| crystal | theory | remark | electronic reaction energy [eV] | reaction free energy with each gas at 1 bar (200 °C) [eV] | reaction free energy with each gas at 1 bar (300 °C) [eV] | reaction free energy with each gas at 1 bar (400 °C) [eV] |
|---|---|---|---|---|---|---|
| the reaction Zr(N(CH3)2)3Cp(g) + 2/3 Si3H8(g) → ZrSi2(s) + 3 CH3NCH2(g) + 5/2 C2H4(g) + 5/3 H2(g) | optB88-vdW//rev-vdW-DF2 | this method missed its lab check, putting depositions too far uphill | 3.86 | -0.10 | -0.87 | -1.63 |
| reaction Ti(CH3)2Cp2(g) + 2 SiH4(g) → TiSi2(s) + 4 C2H2(g) + 4 CH4(g) | rev-vdW-DF2 | this method missed its lab check, putting depositions too far uphill | 4.48 | 0.92 | 0.16 | -0.60 |
| gas–solid reaction 5 Mo(C6H6)2(g) + 3 SiHCl3(g) + 3 H2(g) → Mo5Si3(s) + 10 C6H6(g) + 9 HCl(g) | r2SCAN+rVV10//rev-vdW-DF2 | this method missed its lab check, putting depositions too far uphill | -3.50 | -9.32 | -10.53 | -11.72 |
| reaction 1/3 AlH3(N(CH3)3)(g) + 1/2 [RhCl(CO)2]2(g) → Rh(s) + 1/3 AlCl3(g) + 1/3 N(CH3)3(g) + 2 CO(g) + 1/2 H2(g) | RPBE//rev-vdW-DF2 | this method missed its lab check, putting depositions too far uphill | 0.67 | -0.99 | -1.30 | -1.61 |